Relaxed structures from a DFT study of C on Si's site near the interface of nitrided SiO2 on the polar faces of 4H-SiC

They can include metastable forms and reference structures, such as a clean host or a free molecule. Learned potentials proposed many of the starting structures, and made any amorphous part.

A periodic cell (C84H3N13O62Si121, charge +2), relaxed in r2SCAN:
283
Lattice="11.0972 0 0 -0.4268 11.089 0 -0.4669 -0.38 26.8402" pbc="T T T"
C 7.934 0.669 0.529
C 2.056 2.102 0.707
C 6.195 6.484 0.719
C 3.094 7.337 0.719
N 7.978 8.609 0.749
N 11.028 0.137 0.79
C 10.081 2.952 0.784
C 1.207 4.965 0.807
N 4.983 1.391 0.931
N 5.308 9.585 0.867
N 7.045 3.582 0.976
N 4.163 4.306 0.973
N 9.117 5.75 0.982
N 2.443 10.312 0.996
C 10.581 10.004 1.091
Si -0.238 6.141 1.152
Si 7.037 9.937 1.22
Si 9.595 1.236 1.285
Si 6.651 1.883 1.345
Si 4.932 7.885 1.273
Si 1.713 0.457 1.432
Si 3.759 2.62 1.36
Si 0.743 3.302 1.415
Si 8.71 4.11 1.428
Si 5.802 4.745 1.45
Si 2.88 5.517 1.419
Si 7.977 7.049 1.375
Si 4.137 10.787 1.383
Si 1.933 8.697 1.532
C -0.123 8.97 1.765
C -0.096 6.304 3.12
C 9.706 1.112 3.169
C 6.722 1.846 3.239
C 5.011 7.771 3.192
C 10.308 9.178 3.209
C 7.159 10.006 3.162
C 1.596 0.394 3.284
C 3.726 2.6 3.26
C 0.751 3.325 3.276
C 8.83 4.065 3.289
C 5.857 4.824 3.305
C 2.881 5.565 3.283
C 7.994 7.034 3.262
C 4.169 10.744 3.273
C 2.077 8.526 3.351
Si 10.558 4.576 3.846
Si 9.725 7.483 3.84
Si 6.725 8.282 3.839
Si 8.885 10.45 3.765
Si 6.316 0.132 3.879
Si 3.326 0.886 3.92
Si 0.308 1.615 3.889
Si 8.415 2.337 3.883
Si 5.441 3.083 3.902
Si 2.46 3.832 3.906
Si 7.567 5.314 3.914
Si 4.587 6.065 3.898
Si 1.594 6.786 3.877
Si 3.782 9.015 3.914
Si 0.814 9.759 3.982
C 10.57 4.582 5.749
C 9.718 7.526 5.747
C 8.881 10.455 5.698
C 6.308 0.131 5.78
C 3.315 0.875 5.804
C 0.317 1.606 5.774
C 8.437 2.336 5.771
C 5.453 3.088 5.789
C 2.464 3.831 5.789
C 7.574 5.315 5.791
C 4.594 6.061 5.787
C 1.596 6.788 5.778
C 6.72 8.27 5.755
C 3.754 9.005 5.804
C 0.768 9.747 5.832
Si 1.607 0.385 6.424
Si 9.713 1.091 6.375
Si 6.732 1.851 6.412
Si 3.748 2.604 6.416
Si 0.75 3.342 6.389
Si 8.859 4.079 6.381
Si 5.869 4.82 6.416
Si 2.89 5.561 6.405
Si -0.107 6.298 6.393
Si 8.005 7.041 6.397
Si 5.027 7.775 6.424
Si 2.044 8.503 6.436
Si 10.145 9.244 6.401
Si 7.164 9.983 6.382
Si 4.176 10.729 6.427
C 1.604 0.37 8.294
C 9.707 1.093 8.258
C 6.725 1.86 8.301
C 3.75 2.606 8.293
C 0.749 3.339 8.274
C 8.85 4.085 8.26
C 5.867 4.82 8.305
C 2.894 5.563 8.287
C -0.117 6.307 8.274
C 8.005 7.041 8.296
C 5.017 7.772 8.312
C 2.03 8.505 8.328
C 10.137 9.252 8.296
C 7.153 9.989 8.284
C 4.162 10.729 8.318
Si -0.099 -0.113 8.935
Si 8.007 0.62 8.929
Si 5.018 1.365 8.945
Si 2.052 2.083 8.895
Si 10.112 2.829 8.857
Si 7.154 3.589 8.93
Si 1.183 5.093 8.887
Si 9.289 5.799 8.927
Si 6.298 6.541 8.944
Si 8.434 8.764 8.937
Si 5.446 9.49 8.946
Si 4.165 4.327 8.95
Si 3.312 7.273 8.964
Si 0.313 8.015 8.952
Si 2.453 10.232 8.963
C 10.097 2.833 10.708
C 1.177 5.109 10.749
C -0.097 -0.1 10.839
C 8.001 0.631 10.826
C 5.005 1.369 10.837
C 2.058 2.071 10.754
C 7.153 3.598 10.825
C 9.286 5.8 10.829
C 6.291 6.545 10.839
C 8.428 8.778 10.83
C 5.43 9.484 10.845
C 4.16 4.332 10.857
C 3.295 7.27 10.868
C 0.292 8.016 10.86
C 2.436 10.229 10.87
Si 0.738 3.34 11.16
Si 9.718 1.146 11.444
Si 8.876 4.067 11.445
Si 8.002 7.05 11.447
Si 1.598 0.397 11.515
Si 6.711 1.877 11.45
Si 3.714 2.607 11.476
Si 5.877 4.826 11.489
Si 2.853 5.544 11.505
Si -0.112 6.279 11.502
Si 4.998 7.754 11.506
Si 1.993 8.497 11.502
Si 10.127 9.282 11.489
Si 7.131 10.001 11.466
Si 4.151 10.729 11.475
C 0.745 3.328 12.883
C 9.736 1.171 13.338
C 6.696 1.884 13.314
C 8.01 7.058 13.307
C 7.121 10.009 13.348
C 3.7 2.612 13.377
C 8.914 4.048 13.36
C 5.917 4.831 13.397
C 2.835 5.503 13.438
C 4.981 7.723 13.423
C 1.977 8.482 13.382
C 10.121 9.312 13.393
C 4.148 10.711 13.36
C 1.601 0.415 13.497
C -0.117 6.25 13.452
Si 0.365 1.841 13.914
Si 8.415 2.361 13.941
Si 2.22 3.738 13.909
Si -0.365 4.385 13.922
Si 7.673 5.333 13.94
Si 3.69 8.984 13.95
Si 6.264 0.163 13.965
Si 3.342 0.89 14.023
Si 5.432 3.131 14.01
Si 9.683 7.585 13.979
Si 6.709 8.265 13.989
Si 8.811 10.556 13.963
Si 4.562 5.965 14.073
Si 1.573 6.734 14.114
Si 0.724 9.743 14.092
C 0.742 3.299 15.209
O 7.964 5.45 15.548
H 6.721 8.26 15.468
O 3.644 0.97 15.641
O 8.399 2.196 15.576
O 3.489 8.945 15.568
O 8.559 10.747 15.592
N 6.307 0.416 15.701
O 4.561 5.682 15.705
N 9.504 7.778 15.684
N 5.383 3.106 15.762
N 0.737 9.43 15.831
N 1.638 6.798 15.887
Si 7.929 0.762 16.217
Si 5.061 1.468 16.314
H 0.726 3.272 16.297
Si 2.137 8.443 16.323
Si 8.992 6.318 16.456
O 10.37 5.448 16.709
Si -0.627 8.784 16.718
Si 5.013 4.498 16.752
Si 0.614 6.261 17.216
O 6.125 5.168 17.729
O 0.029 7.696 17.74
O 7.907 0.885 17.792
O 3.899 3.931 17.824
O 8.226 6.759 17.775
O 2.59 8.431 17.846
O 9.739 9.698 17.83
O 4.898 1.523 17.924
Si 6.866 6.354 18.542
O 1.138 5.669 18.653
O 5.947 7.684 18.668
O 0.281 0.645 18.829
Si 3.982 2.598 18.762
O 2.505 1.993 18.989
Si 9.995 10.477 19.223
Si 7.607 0.397 19.299
O 6.02 10.345 19.331
Si 2.466 8.86 19.388
O 2.078 10.428 19.401
Si 1.713 0.74 19.589
Si 5.532 8.835 19.734
O 8.995 -0.223 19.804
O 7.404 5.834 19.969
O 3.947 8.77 20.013
O 10.097 6.243 20.119
Si 0.64 6.405 20.062
O 1.422 7.847 20.117
O 7.389 1.744 20.161
O 4.625 2.838 20.213
O -0.4 9.795 20.555
Si 8.777 5.536 20.776
O 8.896 3.908 20.89
O 6.241 8.422 21.122
O 1.387 0.852 21.189
Si 7.893 2.72 21.365
O 1.084 5.711 21.466
Si 5.1 2.626 21.738
Si 0.171 10.657 21.827
O 6.519 3.386 21.939
O 5.395 1.077 22.14
O 7.528 10.447 22.146
O 8.571 6.137 22.261
O 8.626 1.841 22.523
Si 6.57 9.2 22.481
O 3.929 3.125 22.725
O 10.482 0.021 22.771
O 1.205 9.877 22.809
Si 8.929 0.318 22.99
Si 1.244 5.817 23.061
O 5.238 9.776 23.193
Si 5.222 0.207 23.489
Si 7.713 6.639 23.513
O 2.365 6.911 23.472
O 7.315 8.188 23.458
O 1.752 4.374 23.559
O 6.364 5.746 23.69
O 3.661 0.221 23.83
O -0.066 6.223 23.923
Si 3.121 3.663 23.999
Si 1.994 10.349 24.145
O 8.585 -0.029 24.56
O 4.124 4.698 24.743
O 6.074 0.795 24.763
Si 5.232 5.858 24.814
O 8.602 6.562 24.848
O 4.546 7.326 24.825
Si 2.944 7.54 24.831
O 2.608 2.531 25.044
O 2.535 9.074 24.956
O 1.484 0.109 25.152
O -0.101 2.09 25.241
Si 10.04 5.96 25.171
O 9.857 4.362 25.341
O 8.188 2.303 25.357
Si 7.533 0.8 25.482
Si 1.405 1.64 25.662
Si 9.659 2.839 25.786
O 6.004 5.727 26.243
O 2.387 6.755 26.157
H 0.856 4.529 26.56
O -0.539 6.64 26.579

A periodic cell (C84H3N13O62Si121, charge +2), relaxed in r2SCAN:
283
Lattice="11.0972 0 0 -0.4268 11.089 0 -0.4669 -0.38 26.8402" pbc="T T T"
C 8.042 0.689 0.546
C 2.09 2.125 0.7
C 6.355 6.513 0.737
C 3.233 7.32 0.685
N -0.001 0.129 0.848
C 10.144 2.976 0.805
N 5.037 1.371 0.922
C 1.222 5.088 0.866
C -0.014 8.025 0.872
N 5.488 9.555 0.869
N 7.111 3.588 0.985
N 4.22 4.304 0.973
N 9.255 5.771 1.048
N 8.619 8.695 1.035
N 2.474 10.264 0.953
Si 1.612 0.388 1.318
Si 9.802 1.153 1.276
Si 6.712 1.877 1.345
Si 3.796 2.603 1.345
Si 5.034 7.857 1.254
Si 7.197 10.013 1.286
Si 4.183 10.751 1.343
Si 0.785 3.336 1.417
Si 8.787 4.094 1.449
Si 5.865 4.767 1.434
Si 2.958 5.527 1.417
Si 8.07 6.995 1.425
Si 1.955 8.599 1.361
Si -0.175 6.193 1.512
C 9.936 8.801 1.563
C 10.118 9.171 3.046
C 1.599 0.361 3.241
C 9.71 1.106 3.212
C 6.73 1.83 3.243
C 5.005 7.751 3.184
C 2.011 8.478 3.237
C 7.151 9.997 3.189
C 4.168 10.71 3.239
C 3.736 2.575 3.25
C 0.766 3.314 3.289
C 8.843 4.052 3.319
C 5.869 4.803 3.305
C 2.896 5.548 3.29
C -0.108 6.246 3.346
C 7.98 7.009 3.295
Si 0.734 9.713 3.81
Si 8.854 10.458 3.797
Si 6.294 0.12 3.873
Si 3.313 0.85 3.875
Si 0.32 1.581 3.869
Si 8.424 2.315 3.892
Si 5.443 3.063 3.894
Si 2.473 3.808 3.904
Si 10.559 4.515 3.937
Si 7.561 5.283 3.937
Si 4.597 6.042 3.898
Si 1.608 6.762 3.91
Si 9.682 7.466 3.915
Si 6.705 8.264 3.856
Si 3.731 8.989 3.855
C 0.721 9.71 5.729
C 8.861 10.445 5.717
C 6.293 0.112 5.775
C 3.306 0.848 5.775
C 0.316 1.586 5.768
C 8.426 2.32 5.788
C 5.447 3.068 5.787
C 2.463 3.812 5.792
C 10.561 4.54 5.812
C 7.569 5.295 5.814
C 4.594 6.04 5.79
C 1.601 6.767 5.797
C 9.699 7.516 5.788
C 6.705 8.256 5.765
C 3.724 8.982 5.765
Si 1.594 0.344 6.375
Si 9.71 1.079 6.378
Si 6.722 1.833 6.414
Si 3.743 2.576 6.404
Si 0.756 3.308 6.405
Si 8.848 4.051 6.412
Si 5.863 4.796 6.422
Si 2.893 5.538 6.411
Si -0.109 6.274 6.409
Si 7.985 7.023 6.418
Si 5.005 7.76 6.413
Si 2.018 8.492 6.402
Si 10.133 9.234 6.4
Si 7.148 9.97 6.389
Si 4.157 10.704 6.404
C 1.593 0.342 8.264
C 9.7 1.08 8.263
C 6.715 1.843 8.305
C 3.741 2.584 8.286
C 0.747 3.316 8.287
C 8.836 4.068 8.285
C 5.856 4.802 8.311
C 2.886 5.544 8.291
C -0.126 6.29 8.286
C 7.991 7.026 8.309
C 5.001 7.76 8.306
C 2.011 8.496 8.306
C 10.128 9.24 8.295
C 7.141 9.976 8.289
C 4.149 10.709 8.303
Si 8 0.606 8.932
Si 5.009 1.345 8.941
Si 2.047 2.054 8.886
Si 10.107 2.811 8.866
Si 7.142 3.571 8.941
Si 1.177 5.073 8.892
Si 9.279 5.783 8.938
Si 6.283 6.527 8.947
Si 8.425 8.752 8.94
Si 5.435 9.476 8.943
Si -0.53 10.96 8.931
Si 4.156 4.306 8.952
Si 3.299 7.261 8.954
Si 0.304 8.001 8.951
Si 2.443 10.214 8.951
C 2.05 2.052 10.747
C 10.089 2.822 10.716
C -0.103 -0.111 10.836
C 7.993 0.621 10.829
C 4.996 1.354 10.834
C 7.143 3.586 10.832
C 1.169 5.096 10.753
C 9.276 5.79 10.837
C 6.28 6.534 10.84
C 8.42 8.769 10.833
C 5.42 9.473 10.843
C 4.151 4.317 10.858
C 3.284 7.259 10.86
C 0.283 8.005 10.858
C 2.428 10.216 10.862
Si 0.733 3.325 11.16
Si 9.711 1.133 11.447
Si 1.591 0.384 11.516
Si 6.7 1.864 11.453
Si 3.705 2.592 11.475
Si 8.868 4.056 11.451
Si 5.866 4.815 11.493
Si 2.843 5.533 11.504
Si -0.121 6.268 11.505
Si 7.992 7.04 11.45
Si 4.987 7.744 11.503
Si 1.983 8.486 11.5
Si 10.12 9.272 11.489
Si 7.121 9.99 11.467
Si 4.141 10.717 11.474
C 0.739 3.317 12.883
C 9.73 1.16 13.339
C 6.687 1.876 13.315
C 8.003 7.051 13.31
C 7.113 10 13.349
C 3.693 2.604 13.376
C 8.907 4.04 13.363
C 5.911 4.825 13.398
C 2.828 5.494 13.435
C 4.973 7.715 13.417
C 1.971 8.472 13.378
C 10.117 9.304 13.393
C 4.141 10.703 13.359
C 1.597 0.406 13.496
C -0.124 6.241 13.452
Si 0.358 1.83 13.916
Si 8.407 2.352 13.94
Si 2.213 3.73 13.91
Si -0.372 4.374 13.923
Si 7.668 5.326 13.945
Si 3.683 8.975 13.946
Si 6.256 0.155 13.968
Si 3.337 0.882 14.025
Si 5.426 3.126 14.011
Si 9.677 7.579 13.982
Si 6.7 8.256 13.989
Si 8.804 10.546 13.964
Si 4.554 5.959 14.071
Si 1.565 6.724 14.115
Si 0.721 9.734 14.093
C 0.736 3.29 15.21
H 6.706 8.251 15.468
O 3.644 0.968 15.642
O 8.396 2.191 15.572
O 7.964 5.45 15.552
O 3.488 8.932 15.564
O 8.553 10.74 15.592
N 6.304 0.413 15.702
O 4.554 5.683 15.701
N 9.505 7.779 15.685
N 5.38 3.109 15.762
N 0.744 9.421 15.829
N 1.632 6.786 15.885
Si 7.926 0.758 16.217
Si 5.06 1.47 16.317
H 0.721 3.264 16.298
Si 2.14 8.428 16.323
Si 8.986 6.324 16.462
O 10.36 5.45 16.723
Si -0.622 8.785 16.721
Si 5.015 4.506 16.753
Si 0.611 6.256 17.224
O 6.122 5.193 17.723
O 0.033 7.696 17.738
O 7.914 0.894 17.788
O 3.908 3.942 17.828
O 8.208 6.79 17.766
O 2.606 8.396 17.842
O 9.764 9.712 17.832
O 4.907 1.532 17.925
Si 6.853 6.383 18.542
O 1.141 5.673 18.662
O 5.928 7.707 18.683
O 0.251 0.686 18.837
Si 3.983 2.604 18.761
O 2.499 2.003 18.935
Si 9.997 10.493 19.23
Si 7.605 0.404 19.293
O 2.042 10.432 19.315
O 5.999 10.374 19.314
Si 2.456 8.871 19.37
Si 1.709 0.757 19.551
Si 5.516 8.87 19.74
O 8.979 -0.249 19.791
O 7.399 5.865 19.963
O 3.929 8.815 20.017
O 10.096 6.267 20.098
Si 0.639 6.42 20.067
O 1.416 7.865 20.112
O 7.396 1.752 20.151
O 4.603 2.825 20.223
O -0.383 9.834 20.564
O 8.903 3.924 20.835
Si 8.78 5.551 20.752
O 6.229 8.488 21.132
O 1.447 0.875 21.158
Si 7.899 2.748 21.339
O 1.066 5.74 21.482
Si 5.105 2.67 21.749
Si 0.213 10.706 21.823
O 6.529 3.435 21.895
O 5.417 1.136 22.19
O 8.581 6.131 22.244
O 7.581 10.488 22.15
O 8.635 1.893 22.509
Si 6.606 9.255 22.486
O 10.528 0.111 22.748
O 3.95 3.213 22.73
O 1.252 9.937 22.807
Si 8.972 0.38 22.983
Si 1.252 5.87 23.075
O 5.306 9.842 23.244
O 2.389 6.963 23.448
O 7.358 8.212 23.423
Si 5.277 0.269 23.547
Si 7.696 6.647 23.47
O 1.773 4.44 23.595
O 6.328 5.789 23.634
O 3.719 0.253 23.897
O -0.058 6.301 23.933
Si 3.15 3.728 24.023
Si 2.023 10.398 24.161
O 8.647 0.043 24.555
O 6.15 0.875 24.8
O 4.156 4.744 24.787
Si 5.273 5.901 24.838
O 8.547 6.541 24.823
O 4.572 7.368 24.845
Si 2.971 7.573 24.816
O 2.657 2.575 25.045
O 2.544 9.102 24.957
O 1.492 0.179 25.126
O -0.04 2.243 25.217
Si 10.035 6.134 25.188
O 8.274 2.391 25.37
Si 7.625 0.875 25.5
O 9.958 4.537 25.511
Si 1.434 1.704 25.662
Si 9.732 2.961 25.826
O 2.415 6.751 26.124
O 6.142 5.817 26.205
O -0.619 7.278 26.333
H 0.781 4.713 26.614

A periodic cell (C84H3N13O62Si121, charge +3, net moment 1 μB), relaxed in r2SCAN:
283
Lattice="11.0972 0 0 -0.4268 11.089 0 -0.4669 -0.38 26.8402" pbc="T T T"
C 7.964 0.681 0.533
N -0.007 0.256 0.737
C 2.057 2.091 0.701
C 6.228 6.495 0.745
C 3.087 7.342 0.686
C 10.085 2.946 0.783
C 1.205 4.954 0.803
N 8.317 8.669 0.84
N 4.986 1.383 0.923
N 5.363 9.575 0.859
N 7.034 3.579 0.964
N 4.153 4.301 0.962
N 9.115 5.713 0.983
N 2.438 10.314 0.968
C 9.534 8.903 1.104
Si -0.238 6.102 1.157
Si 7.016 10.073 1.236
Si 9.719 1.172 1.288
Si 6.65 1.888 1.337
Si 3.744 2.609 1.344
Si 4.926 7.869 1.273
Si 1.597 0.412 1.367
Si 0.748 3.279 1.4
Si 8.708 4.061 1.417
Si 5.785 4.755 1.423
Si 2.876 5.511 1.399
Si 7.942 6.904 1.421
Si 4.12 10.788 1.359
Si 1.899 8.73 1.469
C 10.678 9.054 1.735
C -0.113 6.312 3.115
C 7.156 9.999 3.143
C 9.69 1.118 3.199
C 6.712 1.844 3.236
C 4.986 7.772 3.189
C 10.241 9.224 3.235
C 1.593 0.391 3.269
C 3.718 2.598 3.251
C 0.741 3.321 3.27
C 8.817 4.06 3.287
C 5.847 4.824 3.292
C 2.867 5.566 3.27
C 7.986 7.047 3.262
C 2.02 8.531 3.3
C 4.154 10.736 3.253
Si 10.547 4.57 3.837
Si 6.697 8.281 3.839
Si 8.87 10.479 3.802
Si 6.289 0.135 3.866
Si 3.302 0.884 3.896
Si 0.301 1.605 3.881
Si 8.408 2.331 3.883
Si 5.427 3.084 3.892
Si 2.447 3.829 3.891
Si 7.551 5.303 3.913
Si 4.57 6.059 3.888
Si 1.577 6.79 3.856
Si 9.723 7.504 3.859
Si 3.738 9.016 3.886
Si 0.788 9.78 3.958
C 10.558 4.582 5.745
C 8.856 10.46 5.719
C 6.295 0.125 5.769
C 3.305 0.873 5.793
C 0.307 1.606 5.774
C 8.422 2.338 5.775
C 5.442 3.086 5.783
C 2.454 3.831 5.78
C 7.561 5.317 5.79
C 4.582 6.059 5.779
C 1.582 6.788 5.764
C 9.705 7.524 5.754
C 6.706 8.272 5.75
C 3.729 9.002 5.785
C 0.747 9.747 5.818
Si 1.597 0.384 6.414
Si 9.702 1.096 6.378
Si 6.72 1.85 6.406
Si 3.737 2.6 6.405
Si 0.741 3.339 6.381
Si 8.848 4.078 6.378
Si 5.857 4.817 6.41
Si 2.878 5.559 6.394
Si -0.116 6.296 6.389
Si 7.993 7.04 6.397
Si 5.008 7.774 6.412
Si 2.025 8.502 6.422
Si 10.131 9.245 6.401
Si 7.147 9.984 6.388
Si 4.158 10.725 6.413
C 1.593 0.368 8.29
C 9.696 1.094 8.262
C 6.713 1.857 8.299
C 3.739 2.605 8.288
C 0.74 3.339 8.272
C 8.839 4.086 8.259
C 5.856 4.82 8.301
C 2.883 5.562 8.281
C -0.126 6.306 8.271
C 7.992 7.041 8.296
C 5.004 7.772 8.306
C 2.016 8.504 8.32
C 10.125 9.252 8.297
C 7.138 9.988 8.287
C 4.15 10.726 8.31
Si -0.107 -0.115 8.935
Si 7.997 0.619 8.93
Si 5.008 1.361 8.941
Si 2.043 2.081 8.891
Si 10.104 2.829 8.856
Si 7.145 3.587 8.927
Si 4.156 4.326 8.946
Si 1.175 5.091 8.884
Si 9.28 5.798 8.925
Si 6.287 6.54 8.941
Si 8.423 8.762 8.938
Si 5.434 9.487 8.945
Si 3.302 7.271 8.958
Si 0.303 8.012 8.951
Si 2.443 10.229 8.959
C 10.088 2.833 10.707
C 1.17 5.109 10.747
C -0.105 -0.101 10.839
C 7.991 0.63 10.826
C 4.996 1.366 10.834
C 2.051 2.067 10.755
C 7.145 3.597 10.822
C 9.278 5.8 10.829
C 6.282 6.544 10.837
C 8.419 8.778 10.831
C 5.419 9.482 10.845
C 4.152 4.33 10.855
C 3.287 7.268 10.864
C 0.282 8.014 10.858
C 2.428 10.227 10.867
Si 0.725 3.345 11.16
Si 9.708 1.147 11.447
Si 8.866 4.069 11.447
Si 7.992 7.051 11.45
Si 1.588 0.397 11.521
Si 6.7 1.879 11.453
Si 3.705 2.608 11.48
Si 5.867 4.827 11.492
Si 2.843 5.544 11.507
Si -0.121 6.279 11.505
Si 4.987 7.754 11.509
Si 1.982 8.496 11.504
Si 10.117 9.282 11.492
Si 7.119 10.002 11.47
Si 4.14 10.73 11.478
C 0.747 3.317 12.883
C 9.732 1.166 13.339
C 6.691 1.882 13.314
C 8.006 7.055 13.308
C 7.114 10.005 13.349
C 3.698 2.611 13.378
C 8.913 4.042 13.358
C 5.916 4.828 13.398
C 2.832 5.499 13.439
C 4.976 7.719 13.424
C 1.973 8.477 13.38
C 10.117 9.308 13.393
C 4.143 10.709 13.361
C 1.598 0.41 13.498
C -0.118 6.243 13.452
Si 0.357 1.838 13.921
Si 8.408 2.36 13.949
Si 2.211 3.737 13.919
Si -0.37 4.383 13.933
Si 7.67 5.332 13.947
Si 6.256 0.164 13.976
Si 3.335 0.89 14.034
Si 5.426 3.132 14.023
Si 9.676 7.585 13.987
Si 6.703 8.264 13.997
Si 3.682 8.984 13.955
Si 8.803 10.554 13.97
Si 4.556 5.964 14.085
Si 1.567 6.735 14.126
Si 0.717 9.74 14.102
C 0.733 3.297 15.212
O 7.971 5.444 15.55
H 6.715 8.257 15.475
O 3.641 0.973 15.646
O 8.396 2.193 15.578
O 3.484 8.947 15.57
O 8.552 10.746 15.594
N 6.303 0.418 15.705
O 4.56 5.679 15.711
N 9.502 7.774 15.687
N 5.381 3.108 15.768
N 0.734 9.425 15.832
N 1.642 6.798 15.89
Si 7.925 0.76 16.23
Si 5.058 1.47 16.329
H 0.716 3.27 16.3
Si 2.137 8.445 16.336
Si 8.999 6.311 16.464
O 10.381 5.444 16.701
Si -0.631 8.781 16.727
Si 5.019 4.5 16.77
Si 0.619 6.256 17.228
O 6.137 5.172 17.732
O 0.032 7.693 17.739
O 7.903 0.885 17.798
O 3.907 3.933 17.837
O 8.239 6.751 17.782
O 9.735 9.697 17.83
O 4.903 1.527 17.935
O 2.591 8.437 17.854
Si 6.88 6.352 18.558
O 1.15 5.666 18.657
O 5.966 7.685 18.672
O 0.307 0.63 18.813
Si 3.992 2.603 18.786
O 2.518 1.996 19.006
Si 10.011 10.477 19.223
Si 7.619 0.401 19.314
O 6.037 10.344 19.344
Si 2.481 8.86 19.403
O 2.101 10.429 19.419
Si 1.726 0.737 19.598
Si 5.549 8.833 19.744
O 9.017 -0.206 19.804
O 7.422 5.832 19.98
O 3.964 8.761 20.015
O 10.115 6.246 20.119
Si 0.656 6.398 20.075
O 1.438 7.839 20.124
O 7.406 1.754 20.165
O 4.643 2.85 20.23
O -0.386 9.786 20.548
Si 8.799 5.538 20.786
O 8.925 3.911 20.897
O 6.255 8.414 21.131
O 1.382 0.852 21.191
Si 7.921 2.724 21.372
O 1.094 5.698 21.477
Si 5.131 2.64 21.754
Si 0.182 10.645 21.827
O 6.552 3.399 21.946
O 5.429 1.089 22.147
O 7.537 10.453 22.131
O 8.605 6.148 22.269
O 8.655 1.838 22.523
Si 6.583 9.205 22.482
O 10.492 -0.006 22.775
O 3.976 3.144 22.755
O 1.228 9.867 22.796
Si 8.944 0.311 22.984
Si 1.283 5.816 23.068
O 5.255 9.783 23.199
O 2.396 6.928 23.449
Si 5.239 0.215 23.49
Si 7.743 6.656 23.516
O 7.336 8.204 23.465
O 1.809 4.39 23.584
O 6.399 5.758 23.695
O 3.676 0.229 23.812
Si 3.171 3.673 24.036
O -0.02 6.218 23.951
Si 2.01 10.356 24.132
O 8.584 -0.04 24.551
O 6.08 0.796 24.779
O 4.181 4.697 24.794
Si 5.282 5.871 24.837
O 4.566 7.33 24.834
Si 2.968 7.552 24.811
O 8.645 6.615 24.851
O 2.562 9.085 24.949
O 1.498 0.127 25.12
O 2.641 2.537 25.066
O -0.074 2.134 25.217
Si 10.063 5.966 25.175
O 8.205 2.302 25.353
O 9.84 4.379 25.366
Si 7.55 0.803 25.471
Si 1.417 1.646 25.656
Si 9.677 2.839 25.784
O 2.394 6.754 26.132
O 6.12 5.842 26.229
H 0.847 4.518 26.555
O -0.551 6.648 26.614
